1. Mg diffusion along the coincidence interface of Cu(111) with Al-terminated α-Al2O3(0001), matched at 13:4 surface cells, rotated by 13.9°, Al2O3 strained by -4.2% and -4.2%: PBEsol (remark: the same calculation in r2SCAN missed its lab check; an idealized interface; metastable, as the host can rebuild around the defect; the cell's two interfaces act on each other across the thin layer) energy of the Mg_Cu–V_Cu pair relative to the most stable Mg state there 0.11 eV, energy of interstitial or interstitialcy Mg above the most favourable Mg configuration there 0.64 eV